DFT results

Cs3NbO8 (I-42m)
functional: MACE-MPA-0 (machine-learned potential)
lowest optical phonon frequency at Γ (imaginary shown as negative): 49.48 cm⁻¹